Calculated properties

6H-ZnS (P63mc), Si substituting for S (site 1 of 3), 1 in 24 by HSE12s → theoretical E_gap (HOMO-LUMO) 0.000 eV
Pb4SnSTe4 (Cm, No. 8) by DFT (r2SCAN) (remark: doubtful) → me* 0.14 m_0